{"compound": "rhombohedral NiRu2PtAl4", "space_group": "R-3m", "method": "r2SCAN", "mean Bader charge (Ni) [e]": -1.26, "mean Bader charge (Ru) [e]": -2.28, "mean Bader charge (Pt) [e]": -2.53, "mean Bader charge (Al) [e]": 2.09}
{"compound": "orthorhombic SrCaPtAu", "space_group": "Amm2", "method": "r2SCAN", "interband ε2 (0.5 eV)": 14, "interband ε2 (0.75 eV)": 9.5, "interband ε2 (1 eV)": 12, "interband ε2 (1.25 eV)": 6.5, "interband ε2 (1.5 eV)": 9.8, "interband ε2 (2 eV)": 13}
{"compound": "tetragonal ScZrGe", "space_group": "P4/nmm", "method": "r2SCAN", "states at the Fermi level per eV per atom of its element (Sc 3d)": 0.64, "states at the Fermi level per eV per atom of its element (Zr 4d)": 0.81, "states at the Fermi level per eV per atom of its element (Ge 4s)": 0.006, "states at the Fermi level per eV per atom of its element (Ge 4p)": 0.15}
{"compound": "monoclinic YGeS3", "space_group": "P21/c", "method": "r2SCAN", "gap slope with pressure [meV/GPa]": -29.6, "calculated gap slope with log volume [eV]": 1.15, "calculated least direct gap slope with log volume [eV]": 1.48, "hydrostatic bulk modulus [GPa]": 38.8}
{"compound": "cubic perovskite rubidium nickel fluoride", "method": "r²SCAN+U", "Neel temperature [K]": 168, "mean field temperature [K]": 236, "Curie Weiss temperature [K]": -253, "magnon bandwidth [meV]": 61, "fastest magnon speed [km/s]": 22, "measured": "RbNiF3 (6H, P63/mmc): Curie-Weiss temperature -300 K (Curie-Weiss susceptibility fit)"}
{"compound": "orthorhombic Cs2Te3", "space_group": "Cmc21", "method": "r²SCAN+rVV10", "electron mass (along a) [m_e]": 0.23, "electron mass (along c) [m_e]": 0.43, "electron mass (along b) [m_e]": 4.8}
{"compound": "tetragonal La4CoIn3", "space_group": "P4/mmm", "method": "r2SCAN", "formation energy [eV per atom]": -0.46}
{"compound": "orthorhombic RhAg2Zn3", "space_group": "Cmmm", "method": "r2SCAN", "mean Bader charge (Rh) [e]": -0.59, "mean Bader charge (Ag) [e]": -0.23, "mean Bader charge (Zn) [e]": 0.35}
{"compound": "monoclinic CmCO", "space_group": "C2/m", "method": "r2SCAN", "mean electron effective mass [electron masses]": 1.10}
{"compound": "La15In4Al", "space_group": "P4/mmm", "method": "r2SCAN", "electrons per atom (filled shells, La 5d)": 2.3, "band centre from the Fermi level (filled shells, La 5d) [eV]": -1.05, "electrons per atom (filled shells, La 4f)": 0.1, "band centre from the Fermi level (filled shells, La 4f) [eV]": -0.74, "electrons per atom (filled shells, In 5s)": 1.2, "band centre from the Fermi level (filled shells, In 5s) [eV]": -5.17}
{"compound": "orthorhombic V2BC", "space_group": "Cmcm", "method": "r2SCAN", "absorption of a small sphere in water (400 to 700 nm) [μm²/μm³]": 14, "absorption of a small sphere in water (700 to 1350 nm) [μm²/μm³]": 4.5}
{"compound": "In2SnTeO8", "space_group": "Cmmm", "method": "r2SCAN", "field gradient Vzz (In) [×10²¹ V/m²]": 7.95, "field gradient's asymmetry (In)": 0.44, "quadrupole coupling size (In) [MHz]": 148, "highest NQR line (In) [MHz]": 24.3, "field gradient Vzz (Sn) [×10²¹ V/m²]": -20.3, "field gradient's asymmetry (Sn)": 0.85}
{"compound": "Ti2Cu2Zn", "space_group": "I4/mmm", "method": "r2SCAN", "states at the Fermi level [per eV per atom]": 0.39}
{"compound": "tetragonal La5Ir3", "space_group": "P4/ncc", "method": "r2SCAN", "states at the Fermi level per eV per atom of its element (La 5d)": 0.87, "states at the Fermi level per eV per atom of its element (La 4f)": 0.089, "states at the Fermi level per eV per atom of its element (Ir 5d)": 0.25}
{"compound": "rhombohedral Sc8Ge3BiTe4", "space_group": "R-3m", "method": "r2SCAN", "elastic constant (C11) [GPa]": 129, "elastic constant (C12) [GPa]": 38.1, "elastic constant (C13) [GPa]": 45.2, "elastic constant (C33) [GPa]": 118, "elastic constant (C44) [GPa]": 52.5, "elastic constant (C14) [GPa]": -13.3}
{"compound": "hexagonal EuYbSn", "space_group": "P63/mmc", "method": "r2SCAN", "absorption of a small sphere in water (400 to 700 nm) [μm²/μm³]": 18, "absorption of a small sphere in water (700 to 1350 nm) [μm²/μm³]": 5.1}